Relaxed structures from a DFT study of these cases:
- N on Si's site with added H near the interface of nitrided SiO2 on Si(001)
- N on Si's site near the interface of nitrided SiO2 on Si(001)

They can include metastable forms and reference structures, such as a clean host or a free molecule. Learned potentials proposed many of the starting structures, and made any amorphous part.

A periodic cell (H5N10O79Si168, charge -1), relaxed in r2SCAN:
262
Lattice="12.1738 0 0 0 12.1738 0 0.1774 0.0424 29.7856" pbc="T T T"
O 0.747 5.769 0.145
O 4.87 9.883 0.163
O 7.228 2.591 0.297
Si 10.704 11.739 0.327
Si 1.628 0.293 0.374
Si 8.773 3.063 0.55
O 1.297 3.406 0.632
Si 4.038 5.395 0.564
Si 10.788 7.893 0.609
Si 6.371 10.402 0.6
Si 5.796 1.919 0.676
Si 8.511 6.991 0.712
Si 3.426 9.296 0.711
Si 0.078 6.344 1.575
Si 9.796 1.273 1.733
Si 1.414 2.215 1.753
Si 10.935 9.893 1.814
Si 4.858 3.671 1.906
Si 8.612 4.971 1.893
Si 3.757 7.31 1.875
Si 7.35 8.65 1.869
Si 6.105 0.049 2.021
Si 2.416 10.938 1.972
Si 11.639 1.857 3.107
Si 10.553 5.451 3.107
Si 1.84 6.771 3.131
Si 8.028 0.632 3.23
Si 6.735 4.334 3.207
Si 5.561 7.937 3.237
Si 9.15 9.292 3.243
Si 3.077 2.983 3.254
Si 0.584 10.319 3.256
Si 4.234 11.65 3.31
Si 12.188 0.043 4.544
Si 11.04 3.658 4.538
Si 2.42 4.894 4.494
Si 9.839 7.339 4.46
Si 7.367 2.487 4.551
Si 6.134 6.119 4.603
Si 1.237 8.518 4.595
Si 4.889 9.768 4.58
Si 3.686 1.259 4.695
Si 8.56 11.033 4.669
Si 9.188 3.097 5.915
Si 0.646 4.294 5.922
Si 4.255 5.499 5.891
Si 8.004 6.729 5.887
Si 11.586 7.931 5.932
Si 3.07 9.145 5.939
Si 1.816 0.644 5.959
Si 5.554 1.871 5.964
Si 6.705 10.39 5.962
Si 10.4 11.63 5.979
Si 6.109 0.034 7.331
Si 9.764 1.286 7.319
Si 1.236 2.487 7.307
Si 4.891 3.699 7.294
Si 8.571 4.92 7.296
Si 12.194 6.11 7.294
Si 3.66 7.306 7.29
Si 7.343 8.534 7.277
Si 10.999 9.768 7.297
Si 2.447 10.98 7.286
Si 5.496 7.913 8.641
Si 9.162 9.148 8.642
Si 7.932 0.658 8.681
Si 11.588 1.895 8.674
Si 3.062 3.087 8.667
Si 6.713 4.322 8.657
Si 10.383 5.532 8.676
Si 1.839 6.713 8.671
Si 0.649 10.369 8.662
Si 4.26 11.592 8.661
Si 12.209 0.042 9.993
Si 3.641 1.246 10.014
Si 7.29 2.491 10.039
Si 10.996 3.721 10.038
Si 1.228 8.544 10.029
Si 4.831 9.731 9.998
Si 8.541 10.966 9.987
Si 2.467 4.905 10.062
Si 6.095 6.122 10.06
Si 9.772 7.353 10.055
Si 6.68 10.344 11.292
Si 10.386 11.572 11.318
Si 1.835 0.633 11.4
Si 5.421 1.895 11.394
Si 9.147 3.127 11.355
Si 0.633 4.325 11.428
Si 7.936 6.727 11.405
Si 11.601 7.971 11.426
Si 3.027 9.098 11.429
Si 4.268 5.553 11.468
Si 9.754 1.241 12.602
Si 6.029 12.157 12.615
Si 7.258 8.565 12.717
Si 1.278 2.479 12.76
Si 4.819 3.708 12.837
Si 8.587 4.917 12.787
Si 0.118 6.18 12.793
Si 10.971 9.822 12.781
Si 2.362 10.931 12.753
Si 3.582 7.322 12.914
Si 7.885 0.661 13.848
Si 11.615 1.697 13.984
Si 9.048 9.294 14.029
Si 4.255 11.448 14.006
Si 6.729 4.263 14.121
Si 10.425 5.687 14.104
Si 5.498 7.952 14.177
Si 2.988 3.112 14.273
Si 0.589 10.361 14.254
Si 1.853 6.507 14.385
Si 3.76 1.126 15.272
Si 7.335 2.341 15.346
Si 9.617 7.464 15.302
Si 8.442 11.147 15.302
Si 10.782 3.221 15.496
N 10.871 4.828 15.503
Si 6.01 6.014 15.475
Si 12.182 0.077 15.612
Si 1.133 8.461 15.563
Si 4.9 9.809 15.576
Si 2.254 4.166 16.424
Si 5.689 1.244 16.605
Si 1.968 0.999 16.724
Si 7.811 6.949 16.675
Si 6.55 11.187 16.718
Si 10.053 12.076 16.724
Si 9.205 2.197 16.785
Si 4.048 5.708 16.821
Si 11.282 8.12 16.787
Si 3.101 8.818 16.832
H 10.818 9.53 16.899
O 7.128 8.454 17.023
O 1.853 2.614 17.088
O 3.576 7.271 17.089
O 1.195 4.954 17.505
O 2.318 0.052 18.037
H 5.481 1.845 17.952
O 8.848 3.144 18.113
N 9.911 11.261 18.275
O 4.508 5.304 18.351
O 0.415 10.511 18.373
N 7.136 10.755 18.381
Si 6.992 9.046 18.535
N 2.987 9.499 18.465
Si 1.953 10.841 18.812
Si 8.399 6.626 18.951
Si 0.953 5.179 19.097
Si 11.182 7.428 19.096
O 5.537 8.671 19.094
Si 8.43 11.597 19.135
Si 11.195 10.526 19.197
O 8.143 1.025 19.364
O 0.455 6.715 19.386
O 8.119 8.217 19.383
O 7.185 5.745 19.54
Si 8.312 2.635 19.554
N 9.962 6.163 19.556
Si 4.033 8.747 19.648
O 11.906 4.267 19.73
Si 3.849 5.633 19.791
O 2.364 4.961 19.896
O 6.865 3.224 20.029
N 11.009 8.947 20.021
O 3.649 7.224 20.067
Si 10.49 4.706 20.449
O 1.961 11.082 20.417
O 11.317 11.652 20.384
Si 6.545 4.72 20.598
O 8.736 11.076 20.649
N 9.452 3.243 20.727
O 4.954 4.969 20.798
O 4.048 9.68 20.985
Si 10.078 11.609 21.427
Si 2.914 10.631 21.64
Si 10.785 8.947 21.757
O 7.387 5.013 21.963
O 10.797 5.218 21.983
O 9.828 0.841 22.096
Si 9.365 2.372 22.259
O 9.489 8.114 22.259
O 3.479 11.993 22.307
O 10.512 10.425 22.415
O 12.098 8.438 22.57
O 2.172 9.766 22.775
O 7.902 2.256 23.008
O 5.869 0.553 23.059
O 10.455 2.983 23.266
Si 11.102 4.454 23.378
Si 7.087 5.659 23.407
O 5.491 5.552 23.502
Si 4.338 0.345 23.553
O 0.522 4.36 23.574
O 7.483 7.22 23.587
Si 0.97 9.112 23.609
Si 8.795 8.172 23.734
Si 7.026 1.257 23.957
O 2.943 5.265 24.037
O 3.885 1.787 24.176
O 8.422 9.665 24.284
O 7.944 0.086 24.541
O 7.814 4.774 24.554
O 1.47 7.927 24.591
O 0.365 10.261 24.563
Si 1.617 4.633 24.712
O 10.406 5.094 24.696
Si 4.417 5.447 24.668
H 9.712 7.582 24.701
O 4.219 11.403 24.726
Si 8.751 11.011 25.141
O 10.308 11.463 25.093
O 6.232 1.981 25.22
Si 4.673 2.472 25.449
O 4.704 4.094 25.515
O 4.558 6.802 25.538
O 1.933 3.304 25.564
Si 9.084 4.683 25.557
Si 11.686 10.934 25.74
O 1.063 5.648 25.819
Si 0.929 7.228 25.947
O 5.423 9.399 25.895
Si 4.401 10.652 26.129
O 9.202 3.204 26.214
O 11.543 7.482 26.244
Si 5.329 7.875 26.477
O 0.383 12.082 26.471
O 3.019 9.981 26.677
O 8.363 10.79 26.696
O 8.878 5.727 26.758
O 6.808 7.354 26.79
N 3.817 2.055 26.913
O 11.304 9.921 26.934
Si 2.333 2.943 27.091
O 1.776 7.732 27.217
O 4.867 11.745 27.248
O 9.258 8.252 27.288
Si 10.86 8.441 27.345
O 10.841 1.521 27.491
Si 8.232 7.017 27.458
Si 9.446 2.313 27.558
H 7.304 1.407 27.721
O 1.2 2.024 27.744
Si 2.917 8.73 27.718
Si 12.279 0.856 27.761
N 8.267 1.099 27.787
O 4.367 7.985 27.782
Si 4.231 0.841 28.056
O 2.359 4.263 28.057
Si 8.45 11.598 28.1
O 9.54 3.346 28.823
O 11.397 8.113 28.818
O 9.866 11.369 28.881
O 2.965 0.41 28.975
O 5.369 1.464 29.02
O 8.015 6.729 29.021
O 7.295 10.931 29.021
H 5.116 5.635 29.182
O 2.583 9.201 29.214
N 0.228 0.11 29.34
Si 2.099 4.709 29.616

A periodic cell (H5N10O79Si168, net moment 1 μB), relaxed in r2SCAN:
262
Lattice="12.1738 0 0 0 12.1738 0 0.1774 0.0424 29.7856" pbc="T T T"
O 0.748 5.77 0.131
O 4.857 9.858 0.172
O 7.216 2.593 0.302
Si 10.695 11.719 0.331
Si 1.613 0.289 0.368
Si 8.766 3.047 0.554
O 1.287 3.412 0.645
Si 4.034 5.386 0.553
Si 10.765 7.881 0.602
Si 6.36 10.37 0.607
Si 5.783 1.916 0.665
Si 8.487 6.994 0.734
Si 3.412 9.287 0.725
Si 0.077 6.341 1.558
Si 9.792 1.259 1.735
Si 1.41 2.21 1.751
Si 10.94 9.878 1.815
Si 4.856 3.668 1.904
Si 8.613 4.962 1.888
Si 3.757 7.296 1.874
Si 7.347 8.648 1.904
Si 6.105 0.041 2.004
Si 2.417 10.943 1.975
Si 11.64 1.847 3.104
Si 10.559 5.444 3.095
Si 1.84 6.76 3.125
Si 8.026 0.624 3.223
Si 6.739 4.329 3.203
Si 5.556 7.926 3.246
Si 3.079 2.975 3.253
Si 9.162 9.29 3.251
Si 0.59 10.312 3.253
Si 4.242 11.649 3.305
Si 0.028 0.036 4.54
Si 7.379 2.484 4.543
Si 11.052 3.654 4.529
Si 2.43 4.889 4.49
Si 9.853 7.332 4.452
Si 6.149 6.114 4.606
Si 1.253 8.512 4.587
Si 4.899 9.768 4.576
Si 3.702 1.255 4.694
Si 8.575 11.034 4.667
Si 9.205 3.093 5.905
Si 0.66 4.284 5.917
Si 4.271 5.496 5.887
Si 8.024 6.731 5.883
Si 11.602 7.925 5.919
Si 3.085 9.144 5.932
Si 1.834 0.632 5.958
Si 5.574 1.872 5.959
Si 6.722 10.388 5.952
Si 10.419 11.629 5.973
Si 6.141 0.035 7.317
Si 9.791 1.285 7.309
Si 1.259 2.479 7.301
Si 4.917 3.702 7.29
Si 8.598 4.92 7.284
Si 0.043 6.108 7.281
Si 3.691 7.311 7.281
Si 7.376 8.544 7.273
Si 11.021 9.762 7.282
Si 2.471 10.97 7.289
Si 6.747 4.323 8.648
Si 1.868 6.714 8.649
Si 5.532 7.92 8.63
Si 9.195 9.169 8.643
Si 4.298 11.596 8.644
Si 7.966 0.652 8.67
Si 11.616 1.883 8.669
Si 3.091 3.082 8.656
Si 10.41 5.535 8.663
Si 0.665 10.351 8.655
Si 0.061 0.021 9.985
Si 3.684 1.245 9.998
Si 7.335 2.486 10.017
Si 11.026 3.72 10.018
Si 2.501 4.915 10.034
Si 6.142 6.132 10.045
Si 9.796 7.361 10.038
Si 1.257 8.525 10.026
Si 4.902 9.752 9.985
Si 8.601 10.991 10.007
Si 9.19 3.112 11.34
Si 6.749 10.352 11.307
Si 1.874 0.609 11.36
Si 5.477 1.881 11.367
Si 0.678 4.308 11.393
Si 4.311 5.547 11.432
Si 7.973 6.744 11.405
Si 11.614 7.975 11.424
Si 3.074 9.14 11.377
Si 10.436 11.608 11.367
Si 6.12 12.174 12.62
Si 9.87 1.31 12.667
Si 1.301 2.443 12.701
Si 8.572 4.89 12.746
Si 7.335 8.576 12.747
Si 2.427 10.944 12.742
Si 4.894 3.704 12.786
Si 12.217 6.119 12.768
Si 3.697 7.377 12.825
Si 11.015 9.823 12.8
Si 7.985 0.682 13.858
Si 4.34 11.433 13.98
Si 11.688 1.914 14.103
Si 3.072 3.009 14.132
Si 6.761 4.249 14.116
Si 10.395 5.473 14.12
Si 1.798 6.847 14.125
Si 9.147 9.219 14.101
Si 5.558 7.959 14.188
Si 0.627 10.463 14.235
Si 3.912 1.107 15.26
Si 8.581 11.175 15.32
Si 7.535 2.409 15.361
Si 9.667 7.298 15.367
Si 11.248 3.771 15.53
Si 6.002 5.992 15.468
Si 0.13 0.2 15.616
Si 1.118 8.581 15.592
Si 4.963 9.812 15.584
Si 2.253 3.925 16.2
N 0.552 4.455 16.351
Si 5.858 1.292 16.584
Si 10.19 0.074 16.713
Si 9.529 2.528 16.697
Si 3.975 5.652 16.749
Si 7.795 6.913 16.733
Si 6.651 11.213 16.687
Si 2.157 0.96 16.76
Si 11.275 8.119 16.827
Si 3.13 8.802 16.813
H 10.723 9.499 16.902
O 3.468 7.199 16.981
O 7.179 8.456 17.02
O 2.212 2.565 17.197
O 0.245 4.529 17.796
H 5.552 1.845 17.93
O 2.443 12.147 18.044
O 9.035 3.266 18.117
O 4.495 5.23 18.242
N 9.994 11.375 18.239
O 0.449 10.517 18.346
N 7.207 10.788 18.352
Si 7.028 9.088 18.523
N 3.001 9.428 18.453
Si 1.992 10.783 18.811
Si 8.373 6.666 19.032
Si 11.165 7.461 19.144
O 5.561 8.702 19.054
Si 8.495 11.671 19.084
Si 0.765 5.136 19.238
Si 11.235 10.586 19.188
O 8.202 1.102 19.256
O 0.437 6.73 19.412
O 8.146 8.276 19.391
Si 8.381 2.706 19.496
N 9.938 6.204 19.643
Si 4.062 8.697 19.633
O 2.317 4.922 19.662
Si 3.823 5.561 19.679
O 7.115 5.874 19.651
O 6.9 3.291 19.863
O 3.688 7.152 19.974
N 11.011 9.004 20.013
O 11.895 4.36 20.211
O 1.974 11.002 20.412
O 11.374 11.693 20.387
Si 6.499 4.704 20.57
O 8.784 11.159 20.601
Si 10.382 4.792 20.656
O 4.884 4.867 20.705
N 9.399 3.294 20.785
O 4.043 9.59 20.99
Si 10.117 11.668 21.413
Si 2.917 10.557 21.647
Si 10.761 8.997 21.752
O 7.282 4.903 21.979
O 9.858 0.892 22.085
O 10.517 5.33 22.203
O 9.444 8.179 22.208
Si 9.317 2.39 22.296
O 3.473 11.927 22.296
O 10.509 10.475 22.405
O 12.057 8.447 22.562
O 2.167 9.699 22.778
O 7.854 2.211 23.014
O 5.839 0.501 23.068
O 10.374 3.011 23.333
Si 7.032 5.626 23.401
Si 10.983 4.491 23.513
O 5.432 5.589 23.492
O 7.478 7.179 23.52
Si 4.304 0.308 23.552
O 0.415 4.437 23.615
Si 0.942 9.087 23.613
Si 8.773 8.149 23.695
Si 6.986 1.213 23.97
O 2.884 5.244 24.011
O 3.847 1.76 24.147
O 8.402 9.626 24.289
O 7.909 0.049 24.556
O 7.754 4.756 24.563
H 9.71 7.532 24.627
O 1.414 7.893 24.594
O 0.353 10.252 24.555
Si 1.562 4.638 24.723
Si 4.354 5.438 24.653
O 4.162 11.387 24.739
O 10.344 5.053 24.884
Si 8.731 10.976 25.142
O 10.284 11.441 25.074
O 6.185 1.947 25.219
Si 4.627 2.45 25.424
O 1.877 3.288 25.547
O 4.661 4.072 25.472
Si 8.966 4.633 25.638
O 4.475 6.777 25.551
Si 11.655 10.906 25.731
O 1.088 5.642 25.875
O 5.352 9.377 25.9
Si 0.887 7.216 25.967
Si 4.354 10.646 26.145
O 9.067 3.135 26.246
O 11.49 7.427 26.237
Si 5.246 7.855 26.487
O 0.351 12.04 26.481
O 2.969 10.003 26.714
O 8.361 10.752 26.7
O 6.724 7.338 26.806
N 3.775 2.039 26.891
O 8.713 5.642 26.855
O 11.246 9.873 26.898
Si 2.29 2.924 27.072
O 1.689 7.78 27.238
O 9.2 8.19 27.247
Si 10.798 8.397 27.321
O 4.851 11.74 27.251
O 10.799 1.48 27.474
Si 8.138 6.998 27.488
Si 9.397 2.259 27.578
O 1.155 2.009 27.729
Si 2.853 8.745 27.742
Si 12.244 0.832 27.755
N 8.231 1.043 27.84
H 7.266 1.341 27.767
O 4.287 7.97 27.792
Si 4.209 0.843 28.045
O 2.34 4.234 28.052
Si 8.439 11.543 28.113
O 9.537 3.305 28.829
O 11.33 8.096 28.803
O 9.859 11.325 28.894
O 2.947 0.413 28.971
O 5.345 1.48 29.008
O 7.29 10.852 29.021
O 7.933 6.787 29.063
H 5.119 5.625 29.178
O 2.544 9.204 29.248
N 0.211 0.1 29.342
Si 2.092 4.698 29.605

A periodic cell (H5N10O79Si168, charge +1), relaxed in r2SCAN:
262
Lattice="12.1738 0 0 0 12.1738 0 0.1774 0.0424 29.7856" pbc="T T T"
O 0.73 5.754 0.143
O 4.872 9.879 0.168
O 7.232 2.575 0.32
Si 10.714 11.719 0.308
Si 1.642 0.27 0.369
Si 8.776 3.047 0.562
O 1.271 3.396 0.645
Si 4.021 5.375 0.566
Si 10.781 7.883 0.599
Si 6.376 10.398 0.585
Si 5.799 1.902 0.688
Si 8.505 6.979 0.697
Si 3.426 9.287 0.694
Si 0.058 6.325 1.567
Si 9.792 1.244 1.728
Si 1.402 2.192 1.747
Si 10.919 9.876 1.81
Si 4.841 3.651 1.908
Si 8.592 4.96 1.889
Si 3.735 7.294 1.863
Si 7.337 8.634 1.855
Si 6.095 0.028 2.027
Si 2.407 10.912 1.971
Si 11.625 1.824 3.106
Si 10.53 5.428 3.101
Si 1.818 6.747 3.122
Si 8.019 0.607 3.224
Si 6.716 4.313 3.202
Si 5.542 7.916 3.218
Si 9.131 9.269 3.233
Si 0.567 10.293 3.247
Si 3.057 2.956 3.253
Si 4.219 11.624 3.308
Si 9.803 7.309 4.446
Si 12.16 0.006 4.542
Si 7.339 2.457 4.541
Si 11.003 3.624 4.528
Si 2.384 4.865 4.484
Si 6.1 6.096 4.59
Si 1.2 8.486 4.585
Si 4.862 9.736 4.57
Si 3.65 1.225 4.694
Si 8.532 11.002 4.661
Si 9.153 3.058 5.91
Si 0.604 4.258 5.913
Si 4.217 5.472 5.873
Si 7.968 6.699 5.872
Si 11.542 7.897 5.918
Si 3.034 9.114 5.92
Si 6.676 10.356 5.949
Si 1.779 0.605 5.962
Si 5.52 1.838 5.952
Si 10.368 11.592 5.974
Si 9.715 1.238 7.315
Si 1.176 2.446 7.304
Si 4.842 3.669 7.272
Si 8.518 4.882 7.279
Si 12.135 6.074 7.278
Si 3.614 7.277 7.269
Si 7.303 8.497 7.265
Si 10.94 9.719 7.291
Si 2.4 10.929 7.285
Si 6.068 12.167 7.313
Si 3.012 3.047 8.641
Si 6.658 4.28 8.637
Si 1.784 6.681 8.636
Si 5.448 7.88 8.617
Si 4.218 11.554 8.641
Si 7.881 0.599 8.673
Si 11.527 1.847 8.679
Si 10.321 5.493 8.663
Si 9.105 9.115 8.651
Si 0.586 10.312 8.65
Si 3.59 1.205 9.983
Si 7.228 2.436 10.002
Si 10.904 3.681 10.033
Si 2.399 4.876 10.014
Si 6.035 6.088 10.03
Si 1.157 8.476 10.027
Si 4.806 9.697 9.982
Si 8.463 10.914 10.013
Si 12.13 12.143 9.983
Si 9.679 7.295 10.054
Si 1.776 0.569 11.338
Si 10.305 11.531 11.332
Si 5.375 1.829 11.36
Si 9.047 3.077 11.35
Si 0.582 4.261 11.377
Si 4.198 5.498 11.41
Si 7.838 6.687 11.418
Si 11.506 7.941 11.425
Si 2.96 9.117 11.375
Si 6.611 10.284 11.352
Si 9.69 1.215 12.606
Si 5.955 12.12 12.643
Si 1.183 2.391 12.68
Si 2.319 10.918 12.742
Si 4.783 3.659 12.761
Si 8.386 4.842 12.781
Si 12.07 6.037 12.78
Si 3.616 7.331 12.828
Si 7.178 8.484 12.794
Si 10.87 9.765 12.799
Si 7.828 0.608 13.851
Si 11.51 1.791 13.982
Si 1.596 7.076 13.97
Si 2.992 2.914 14.086
Si 10.227 5.404 14.12
Si 9.006 9.141 14.107
Si 4.18 11.418 14.053
Si 6.557 4.227 14.193
Si 0.498 10.432 14.193
Si 5.407 7.867 14.298
Si 7.261 2.304 15.346
O 2.382 3.953 15.26
Si 8.441 11.102 15.309
Si 3.689 1.083 15.357
Si 10.859 3.525 15.407
Si 9.534 7.228 15.38
Si 12.136 0.153 15.57
Si 4.859 9.784 15.622
Si 5.721 5.889 15.665
Si 1.037 8.616 15.651
O 12.116 3.917 16.407
Si 5.653 1.213 16.64
Si 9.216 2.386 16.636
Si 1.528 3.616 16.646
Si 6.549 11.173 16.723
Si 10.043 12.171 16.682
Si 1.837 1.09 16.775
Si 7.666 6.836 16.775
Si 11.18 8.101 16.794
Si 3.057 8.886 16.926
H 10.631 9.482 16.865
O 7.1 8.402 17.044
O 3.322 7.295 17.181
Si 3.651 5.705 17.26
N 2.068 4.878 17.689
H 5.452 1.798 17.995
O 8.888 3.232 18.044
O 2.242 0.165 18.103
N 9.943 11.331 18.225
O 0.438 10.524 18.333
N 7.183 10.767 18.358
Si 7.037 9.064 18.542
N 3.009 9.593 18.531
O 4.506 5.494 18.616
Si 1.938 10.924 18.863
Si 8.469 6.65 19.015
Si 11.277 7.451 19.086
O 5.574 8.739 19.117
Si 8.464 11.655 19.099
Si 1.234 5.263 19.232
Si 11.212 10.563 19.159
O 8.18 1.089 19.274
O 0.596 6.779 19.265
O 8.207 8.263 19.356
Si 8.391 2.697 19.497
N 10.075 6.178 19.526
O 12.101 4.343 19.672
O 7.273 5.847 19.717
Si 4.102 8.895 19.74
O 6.962 3.3 20.026
N 11.059 8.973 19.983
Si 3.955 5.799 20.119
O 2.458 5.179 20.309
O 3.759 7.404 20.301
O 11.348 11.685 20.338
Si 10.639 4.713 20.407
O 1.929 11.145 20.462
O 8.772 11.136 20.608
N 9.567 3.268 20.659
Si 6.671 4.75 20.72
O 5.097 5.054 20.993
O 4.133 9.916 20.994
Si 10.12 11.648 21.397
Si 10.834 8.978 21.731
Si 2.922 10.748 21.683
O 10.937 5.222 21.936
O 9.889 0.882 22.055
O 7.53 4.962 22.077
Si 9.418 2.409 22.225
O 9.541 8.141 22.229
O 10.549 10.458 22.373
O 3.427 12.121 22.355
O 12.163 8.482 22.515
O 2.236 9.791 22.777
O 5.88 0.619 23.038
O 7.95 2.274 22.959
O 10.498 3.02 23.234
Si 11.18 4.473 23.361
Si 7.185 5.649 23.499
Si 4.361 0.418 23.576
O 0.594 4.348 23.566
O 5.589 5.569 23.57
O 7.607 7.204 23.636
Si 1.014 9.137 23.594
Si 8.885 8.202 23.73
Si 7.062 1.293 23.931
O 3.022 5.246 24.036
O 3.928 1.852 24.214
O 8.466 9.688 24.257
O 7.973 0.106 24.495
O 0.383 10.286 24.528
O 7.87 4.753 24.65
O 1.484 7.942 24.572
Si 1.684 4.628 24.709
O 10.462 5.126 24.661
Si 4.478 5.462 24.704
H 9.863 7.669 24.67
O 4.274 11.44 24.717
Si 8.774 11.036 25.121
O 10.332 11.485 25.087
O 6.291 2.017 25.211
Si 4.735 2.508 25.487
O 4.571 6.838 25.543
O 1.972 3.303 25.576
O 4.761 4.128 25.582
Si 9.185 4.695 25.589
Si 11.712 10.945 25.722
O 1.117 5.657 25.794
Si 0.969 7.233 25.936
O 5.474 9.419 25.88
Si 4.445 10.666 26.112
O 9.326 3.218 26.234
O 11.585 7.47 26.26
Si 5.376 7.897 26.471
O 0.414 12.084 26.459
O 3.06 9.988 26.644
O 8.365 10.814 26.671
O 8.986 5.753 26.778
O 6.852 7.342 26.755
N 3.862 2.066 26.937
O 11.34 9.921 26.909
Si 2.365 2.935 27.099
O 1.831 7.734 27.195
O 4.899 11.745 27.248
O 9.287 8.276 27.286
Si 10.892 8.447 27.338
Si 8.273 7.028 27.445
O 10.877 1.505 27.532
Si 9.494 2.312 27.576
H 7.338 1.43 27.713
Si 2.962 8.744 27.694
Si 12.316 0.839 27.762
N 8.297 1.111 27.785
O 1.244 1.999 27.753
O 4.423 8.02 27.784
Si 4.255 0.83 28.063
O 2.358 4.255 28.068
Si 8.46 11.604 28.085
O 9.558 3.341 28.848
O 11.416 8.132 28.822
O 9.876 11.352 28.866
O 2.991 0.389 28.986
O 5.391 1.438 29.037
O 8.018 6.737 29.004
O 7.307 10.938 29.016
H 5.102 5.615 29.187
O 2.601 9.214 29.187
N 0.248 0.079 29.338
Si 2.082 4.692 29.62
